Relaxed structures from a DFT study of Zr on Si's site at the 90° Shockley partial in Si (Fd-3m)

They can include metastable forms and reference structures, such as a clean host or a free molecule. Learned potentials proposed many of the starting structures, and made any amorphous part.

The defect in the dipole's cell (Si575Zr, charge -2), relaxed in r2SCAN:
576
Lattice="18.8602 -18.9094 0.0129 21.0645 18.9094 -0.0214 0 0 15.3992" pbc="T T T"
Si 19.641 -16.153 0.031
Si 21.83 -15.353 0.027
Si 15.063 -12.997 0.024
Si 21.732 -12.999 0.016
Si 17.286 -12.206 0.024
Si 23.916 -12.176 0.011
Si 10.55 -9.868 0.024
Si 17.253 -9.84 0.015
Si 23.874 -9.84 0.003
Si 19.477 -9.054 0.01
Si 19.505 -6.693 0.006
Si 28.273 -6.011 -0.002
Si 8.265 -5.883 0.014
Si 15.062 -5.899 0.005
Si 21.73 -5.9 -0.001
Si 34.791 -3.61 0.025
Si 8.194 -3.509 0.004
Si 15.166 -3.536 0.002
Si 30.382 -3.005 0.025
Si 3.682 -2.758 0.029
Si 17.432 -2.756 -0.002
Si 17.752 -0.412 0.005
Si 36.659 -0.427 0.024
Si 20.282 2.748 -0.003
Si 33.993 2.715 0.034
Si 7.351 2.791 0.004
Si 13.764 2.887 0.013
Si 29.338 3.433 0.023
Si 22.526 3.548 -0.006
Si 36.214 3.546 0.018
Si 15.974 3.597 0
Si 29.366 5.829 0.019
Si 16.03 5.934 0.003
Si 22.635 5.905 -0.003
Si 31.61 6.641 0.014
Si 18.24 6.708 -0.003
Si 24.875 6.681 0
Si 24.904 9.048 0.002
Si 18.254 9.056 0.004
Si 13.848 9.827 0.02
Si 20.462 9.85 -0.001
Si 27.136 9.832 0.014
Si 13.815 12.163 0.038
Si 20.423 12.206 0.004
Si 27.11 12.206 0.005
Si 16.005 12.956 0.001
Si 22.634 12.995 0.002
Si 22.537 15.353 0.006
Si 18.095 16.127 0.014
Si 3.358 -0.398 0.094
Si 1.092 0.396 0.05
Si 7.642 0.428 0.078
Si 34.421 0.365 0.057
Si 13.364 0.604 0.258
Zr 31.705 -0.82 0.437
Si 11.152 0.613 1.256
Si 11.725 -3.431 1.807
Si 27.72 -0.446 1.844
Si 23.324 0.393 1.843
Si 10.593 2.865 1.758
Si 18.423 -12.986 1.946
Si 25.03 -12.956 1.922
Si 20.63 -12.197 1.94
Si 13.89 -9.862 1.935
Si 20.589 -9.841 1.933
Si 27.189 -9.812 1.898
Si 16.127 -9.062 1.942
Si 29.412 -9.081 1.916
Si 9.431 -9.042 1.947
Si 22.796 -9.042 1.93
Si 29.397 -6.755 1.916
Si 16.159 -6.688 1.94
Si 22.816 -6.691 1.925
Si 9.438 -6.64 1.934
Si 18.402 -5.906 1.932
Si 25.031 -5.912 1.913
Si 11.684 -5.828 1.872
Si 25.114 -3.556 1.914
Si 18.509 -3.545 1.932
Si 27.331 -2.788 1.936
Si 14.056 -2.706 1.906
Si 20.754 -2.746 1.918
Si 21.056 -0.398 1.899
Si 37.716 0.41 1.943
Si 23.639 2.739 1.904
Si 4.084 2.763 1.942
Si 16.99 2.75 1.929
Si 19.213 3.546 1.924
Si 25.929 3.486 1.895
Si 6.237 3.61 1.908
Si 12.73 3.724 1.917
Si 32.728 5.794 1.939
Si 19.314 5.901 1.923
Si 26.001 5.863 1.911
Si 12.746 6.033 1.923
Si 14.962 6.736 1.927
Si 21.536 6.699 1.921
Si 8.351 6.772 1.858
Si 28.271 9.027 1.937
Si 14.957 9.065 1.937
Si 21.565 9.058 1.925
Si 23.789 9.848 1.924
Si 17.156 9.85 1.927
Si 17.114 12.195 1.931
Si 23.761 12.213 1.929
Si 19.308 12.99 1.931
Si 25.984 13.01 1.93
Si 19.21 15.341 1.939
Si 21.397 16.145 1.931
Si 21.087 18.505 1.941
Si 16.324 -16.139 1.958
Si 18.527 -15.343 1.957
Si 13.898 -12.253 1.95
Si 31.585 -5.938 1.979
Si 31.514 -3.585 2.021
Si 4.839 -3.533 1.957
Si 33.737 -2.81 1.961
Si 7.064 -2.706 1.962
Si 14.546 -0.382 2.003
Si 4.489 0.416 2.013
Si 16.76 0.398 1.952
Si 30.416 2.573 1.973
Si 32.734 3.376 1.957
Si 28.256 6.63 1.955
Si 33.543 -0.457 2.148
Si 6.802 -0.339 2.114
Si 29.988 0.206 2.265
Si 11.25 -0.346 3.463
Si 26.551 0.348 3.717
Si 9.482 3.682 3.693
Si 26.086 -9.067 3.831
Si 26.082 -6.739 3.837
Si 12.791 -6.637 3.826
Si 28.298 -6.036 3.841
Si 21.73 -5.898 3.848
Si 28.317 -3.729 3.842
Si 21.829 -3.544 3.841
Si 24.053 -2.753 3.832
Si 10.665 -2.651 3.754
Si 24.317 -0.404 3.793
Si 20.293 2.746 3.843
Si 27.007 2.678 3.847
Si 13.706 2.777 3.822
Si 15.924 3.549 3.849
Si 22.538 3.542 3.828
Si 16.008 5.902 3.849
Si 22.643 5.904 3.838
Si 9.458 6.007 3.76
Si 18.222 6.688 3.845
Si 24.886 6.684 3.832
Si 11.653 6.772 3.844
Si 18.244 9.04 3.847
Si 11.64 9.093 3.847
Si 24.919 9.059 3.842
Si 27.152 12.253 3.85
Si 19.652 -16.143 3.883
Si 21.839 -15.341 3.878
Si 15.081 -12.988 3.872
Si 21.737 -12.99 3.866
Si 17.3 -12.199 3.871
Si 23.929 -12.192 3.857
Si 10.548 -9.874 3.867
Si 17.262 -9.839 3.863
Si 23.886 -9.849 3.85
Si 19.484 -9.054 3.858
Si 12.773 -9.033 3.851
Si 19.509 -6.696 3.853
Si 15.047 -5.874 3.862
Si 8.325 -5.804 3.867
Si 34.8 -3.606 3.897
Si 15.125 -3.5 3.866
Si 8.317 -3.389 3.859
Si 3.659 -2.763 3.873
Si 17.412 -2.745 3.858
Si 3.341 -0.402 3.882
Si 17.735 -0.401 3.911
Si 36.749 -0.399 3.911
Si 1.107 0.407 3.87
Si 13.449 0.419 3.895
Si 19.998 0.397 3.856
Si 34.024 2.757 3.878
Si 7.307 2.893 3.859
Si 29.347 3.381 3.925
Si 36.242 3.564 3.862
Si 29.369 5.795 3.895
Si 31.608 6.633 3.861
Si 13.853 9.836 3.857
Si 20.453 9.839 3.85
Si 27.155 9.861 3.852
Si 13.826 12.169 3.874
Si 20.416 12.195 3.854
Si 16.017 12.962 3.866
Si 22.624 12.988 3.852
Si 22.523 15.345 3.855
Si 18.106 16.143 3.867
Si 30.445 -2.847 4.011
Si 34.548 0.443 3.982
Si 7.715 0.602 4.13
Si 29.903 -0.596 4.526
Si 9.922 0.604 5.125
Si 27.691 -0.602 5.51
Si 10.461 2.85 5.625
Si 11.715 -3.438 5.738
Si 27.286 -2.885 5.747
Si 23.301 0.407 5.736
Si 25.886 3.523 5.748
Si 12.677 3.578 5.748
Si 8.363 6.749 5.71
Si 16.322 -16.142 5.819
Si 18.526 -15.346 5.813
Si 18.421 -12.989 5.8
Si 25.028 -12.943 5.795
Si 13.94 -12.203 5.795
Si 20.629 -12.201 5.793
Si 13.91 -9.83 5.777
Si 20.585 -9.846 5.786
Si 27.193 -9.827 5.751
Si 22.792 -9.053 5.775
Si 29.401 -9.064 5.783
Si 9.429 -9.048 5.791
Si 16.143 -9.048 5.785
Si 16.171 -6.684 5.778
Si 22.805 -6.706 5.773
Si 29.392 -6.741 5.787
Si 9.436 -6.648 5.788
Si 31.599 -5.997 5.825
Si 18.41 -5.906 5.777
Si 25.017 -5.935 5.762
Si 11.679 -5.835 5.764
Si 25.074 -3.598 5.761
Si 4.822 -3.547 5.789
Si 18.518 -3.549 5.772
Si 33.701 -2.794 5.808
Si 7.034 -2.708 5.776
Si 14.018 -2.7 5.814
Si 20.761 -2.747 5.766
Si 21.068 -0.401 5.77
Si 33.451 -0.429 5.821
Si 4.324 0.408 5.838
Si 16.602 0.403 5.835
Si 37.806 0.419 5.82
Si 16.979 2.742 5.774
Si 4.087 2.773 5.792
Si 23.616 2.752 5.76
Si 19.21 3.54 5.764
Si 32.859 3.521 5.816
Si 6.245 3.63 5.803
Si 12.715 5.924 5.753
Si 19.312 5.898 5.768
Si 25.984 5.888 5.763
Si 32.782 5.891 5.789
Si 14.927 6.698 5.77
Si 21.537 6.691 5.764
Si 28.237 6.656 5.787
Si 14.938 9.042 5.78
Si 28.265 9.043 5.777
Si 21.565 9.05 5.771
Si 17.149 9.818 5.773
Si 23.789 9.836 5.768
Si 17.121 12.161 5.779
Si 23.756 12.201 5.772
Si 19.31 12.983 5.782
Si 25.975 12.999 5.771
Si 19.216 15.338 5.789
Si 21.408 16.145 5.787
Si 21.174 18.515 5.81
Si 31.569 -3.674 5.875
Si 6.535 -0.373 5.89
Si 14.283 -0.342 5.94
Si 30.64 2.675 5.864
Si 31.248 0.371 6.159
Si 9.824 -0.373 7.313
Si 26.729 0.34 7.5
Si 10.417 -2.681 7.598
Si 24.422 -0.405 7.616
Si 27.019 2.696 7.644
Si 9.477 3.672 7.585
Si 9.449 5.995 7.636
Si 19.655 -16.146 7.74
Si 21.841 -15.344 7.731
Si 15.071 -12.993 7.727
Si 21.743 -12.987 7.719
Si 17.292 -12.2 7.725
Si 23.928 -12.158 7.712
Si 10.547 -9.862 7.721
Si 17.255 -9.837 7.716
Si 23.895 -9.816 7.703
Si 12.779 -9.051 7.702
Si 19.479 -9.051 7.71
Si 26.103 -9.036 7.676
Si 12.81 -6.67 7.677
Si 19.505 -6.692 7.706
Si 26.116 -6.695 7.687
Si 8.264 -5.881 7.712
Si 15.06 -5.898 7.704
Si 21.729 -5.899 7.698
Si 28.33 -5.93 7.706
Si 28.368 -3.583 7.709
Si 34.806 -3.634 7.706
Si 8.194 -3.508 7.703
Si 15.164 -3.536 7.701
Si 21.831 -3.541 7.695
Si 3.683 -2.758 7.734
Si 17.428 -2.755 7.696
Si 24.062 -2.747 7.68
Si 17.751 -0.411 7.702
Si 36.733 -0.41 7.72
Si 19.982 0.403 7.676
Si 34.518 0.371 7.716
Si 20.28 2.749 7.693
Si 34.017 2.71 7.744
Si 7.35 2.79 7.704
Si 13.764 2.885 7.71
Si 29.326 3.437 7.712
Si 22.524 3.549 7.686
Si 15.975 3.595 7.694
Si 36.228 3.552 7.728
Si 29.36 5.834 7.707
Si 16.031 5.932 7.693
Si 22.633 5.905 7.692
Si 11.656 6.734 7.674
Si 18.241 6.707 7.696
Si 24.873 6.681 7.691
Si 31.603 6.651 7.707
Si 24.902 9.048 7.697
Si 11.646 9.057 7.678
Si 18.255 9.055 7.702
Si 13.853 9.819 7.711
Si 20.464 9.846 7.699
Si 27.133 9.837 7.701
Si 13.825 12.151 7.737
Si 20.427 12.201 7.706
Si 27.109 12.21 7.699
Si 16.019 12.939 7.697
Si 22.636 12.992 7.704
Si 22.538 15.35 7.712
Si 18.103 16.133 7.712
Si 30.585 -2.856 7.837
Si 3.378 -0.397 7.814
Si 1.126 0.404 7.789
Si 7.639 0.427 7.779
Si 13.366 0.602 7.957
Si 31.13 -0.61 8.34
Si 11.153 0.61 8.954
Si 33.303 -0.61 9.447
Si 11.725 -3.428 9.506
Si 27.557 -0.423 9.534
Si 23.298 0.4 9.543
Si 10.594 2.861 9.456
Si 18.421 -12.989 9.647
Si 25.028 -12.96 9.622
Si 13.89 -12.254 9.647
Si 20.628 -12.198 9.64
Si 13.887 -9.863 9.634
Si 20.589 -9.842 9.632
Si 27.183 -9.823 9.597
Si 16.123 -9.063 9.641
Si 29.403 -9.104 9.613
Si 9.429 -9.035 9.645
Si 22.796 -9.041 9.628
Si 29.39 -6.784 9.614
Si 16.156 -6.689 9.639
Si 22.816 -6.69 9.622
Si 9.438 -6.636 9.633
Si 18.397 -5.907 9.631
Si 25.03 -5.907 9.61
Si 11.684 -5.825 9.571
Si 25.112 -3.555 9.608
Si 18.502 -3.546 9.63
Si 33.732 -2.901 9.647
Si 27.33 -2.783 9.63
Si 14.056 -2.704 9.606
Si 20.743 -2.746 9.613
Si 21.039 -0.397 9.599
Si 23.625 2.745 9.601
Si 4.086 2.76 9.646
Si 16.991 2.753 9.627
Si 32.718 3.388 9.643
Si 19.215 3.547 9.623
Si 25.909 3.501 9.591
Si 6.238 3.607 9.61
Si 12.731 3.72 9.615
Si 32.715 5.804 9.629
Si 19.314 5.901 9.623
Si 25.992 5.875 9.608
Si 12.748 6.027 9.62
Si 14.966 6.723 9.62
Si 21.537 6.697 9.621
Si 28.242 6.658 9.633
Si 8.347 6.764 9.557
Si 14.964 9.047 9.626
Si 28.265 9.045 9.626
Si 21.566 9.056 9.626
Si 17.159 9.845 9.629
Si 23.79 9.845 9.624
Si 17.116 12.19 9.635
Si 23.762 12.209 9.63
Si 19.309 12.987 9.632
Si 25.986 13.007 9.63
Si 19.203 15.338 9.639
Si 21.392 16.141 9.636
Si 16.325 -16.148 9.665
Si 18.527 -15.346 9.661
Si 31.585 -6.028 9.697
Si 4.84 -3.536 9.659
Si 7.065 -2.708 9.663
Si 14.55 -0.38 9.702
Si 4.498 0.414 9.729
Si 16.765 0.4 9.653
Si 37.701 0.399 9.675
Si 30.365 2.653 9.698
Si 21.08 18.501 9.663
Si 31.561 -3.705 9.766
Si 6.808 -0.34 9.821
Si 29.747 0.348 9.931
Si 11.253 -0.346 11.163
Si 26.488 0.375 11.446
Si 9.483 3.676 11.392
Si 23.881 -9.853 11.549
Si 26.081 -9.073 11.528
Si 12.772 -9.028 11.55
Si 19.501 -6.703 11.55
Si 26.074 -6.745 11.533
Si 12.791 -6.633 11.525
Si 28.291 -6.047 11.531
Si 21.721 -5.904 11.543
Si 28.31 -3.739 11.532
Si 21.815 -3.549 11.533
Si 24.034 -2.753 11.52
Si 10.666 -2.65 11.455
Si 24.274 -0.4 11.502
Si 36.538 -0.421 11.544
Si 34.212 0.338 11.477
Si 20.292 2.746 11.545
Si 26.973 2.707 11.55
Si 33.971 2.71 11.55
Si 13.708 2.777 11.523
Si 22.536 3.543 11.534
Si 22.643 5.904 11.541
Si 9.457 6 11.457
Si 18.223 6.688 11.548
Si 24.885 6.686 11.536
Si 11.652 6.76 11.542
Si 11.639 9.078 11.544
Si 24.919 9.06 11.544
Si 19.648 -16.149 11.586
Si 21.836 -15.345 11.579
Si 15.056 -13.014 11.568
Si 21.733 -12.994 11.566
Si 17.28 -12.217 11.568
Si 23.925 -12.196 11.556
Si 10.548 -9.866 11.565
Si 17.251 -9.852 11.561
Si 19.474 -9.063 11.556
Si 15.047 -5.872 11.562
Si 8.326 -5.805 11.568
Si 34.79 -3.613 11.604
Si 15.126 -3.499 11.566
Si 8.319 -3.391 11.56
Si 3.657 -2.768 11.575
Si 17.411 -2.744 11.559
Si 3.333 -0.408 11.592
Si 17.736 -0.399 11.615
Si 1.094 0.4 11.585
Si 13.451 0.419 11.595
Si 19.999 0.398 11.564
Si 7.308 2.889 11.56
Si 15.926 3.549 11.55
Si 29.284 3.488 11.607
Si 36.201 3.528 11.553
Si 16.009 5.902 11.552
Si 29.344 5.865 11.581
Si 31.603 6.645 11.557
Si 18.244 9.04 11.552
Si 13.863 9.785 11.556
Si 20.453 9.838 11.552
Si 27.155 9.862 11.553
Si 13.842 12.1 11.573
Si 20.415 12.194 11.556
Si 27.153 12.252 11.551
Si 16.009 12.951 11.57
Si 22.623 12.985 11.554
Si 22.519 15.341 11.557
Si 18.086 16.142 11.565
Si 30.452 -2.887 11.694
Si 7.722 0.6 11.833
Si 29.857 -0.629 12.093
Si 9.927 0.604 12.827
Si 27.68 -0.623 13.176
Si 10.463 2.85 13.326
Si 27.185 -9.84 13.448
Si 25.039 -3.61 13.445
Si 11.716 -3.438 13.439
Si 27.244 -2.905 13.417
Si 12.679 3.578 13.45
Si 8.359 6.739 13.407
Si 16.291 -16.158 13.506
Si 18.503 -15.361 13.506
Si 18.406 -13.002 13.497
Si 25.023 -12.95 13.494
Si 13.934 -12.204 13.491
Si 20.616 -12.212 13.491
Si 20.574 -9.856 13.483
Si 13.908 -9.83 13.474
Si 22.781 -9.063 13.473
Si 29.393 -9.082 13.477
Si 9.431 -9.048 13.494
Si 16.141 -9.05 13.483
Si 29.376 -6.764 13.477
Si 16.171 -6.685 13.477
Si 22.792 -6.716 13.468
Si 9.438 -6.649 13.49
Si 31.596 -6.06 13.495
Si 18.41 -5.907 13.476
Si 25 -5.948 13.456
Si 11.68 -5.834 13.464
Si 4.824 -3.551 13.489
Si 18.519 -3.55 13.472
Si 33.656 -2.806 13.52
Si 7.034 -2.71 13.476
Si 14.019 -2.699 13.516
Si 20.762 -2.748 13.467
Si 21.071 -0.403 13.482
Si 33.31 -0.433 13.513
Si 4.329 0.406 13.535
Si 16.603 0.405 13.538
Si 23.306 0.406 13.462
Si 37.659 0.389 13.468
Si 16.979 2.744 13.477
Si 4.085 2.769 13.491
Si 23.613 2.753 13.467
Si 30.582 2.789 13.491
Si 19.211 3.54 13.468
Si 25.88 3.529 13.466
Si 32.84 3.521 13.493
Si 6.243 3.626 13.502
Si 12.715 5.924 13.456
Si 19.313 5.898 13.471
Si 25.983 5.893 13.471
Si 32.779 5.892 13.484
Si 14.929 6.692 13.478
Si 21.538 6.691 13.468
Si 28.233 6.669 13.503
Si 14.94 9.033 13.493
Si 21.565 9.05 13.473
Si 28.263 9.051 13.485
Si 17.147 9.821 13.478
Si 23.79 9.836 13.471
Si 17.113 12.166 13.484
Si 23.756 12.2 13.474
Si 19.302 12.987 13.481
Si 25.977 12.994 13.474
Si 19.208 15.344 13.484
Si 21.398 16.145 13.483
Si 21.081 18.506 13.483
Si 31.542 -3.754 13.563
Si 6.539 -0.375 13.59
Si 14.284 -0.34 13.641
Si 30.994 0.496 13.727
Si 9.826 -0.373 15.014
Si 26.809 0.317 15.222
Si 10.418 -2.682 15.298
Si 24.472 -0.411 15.324
Si 27.038 2.684 15.344
Si 9.478 3.674 15.285
Si 9.449 5.997 15.336
Si 12.78 -9.053 15.402
Si 26.078 -9.074 15.374
Si 12.811 -6.671 15.377
Si 26.069 -6.747 15.383
Si 28.218 -3.697 15.39
Si 21.834 -3.541 15.395
Si 24.068 -2.748 15.382
Si 19.983 0.402 15.383
Si 11.655 6.738 15.375
Si 11.643 9.062 15.38
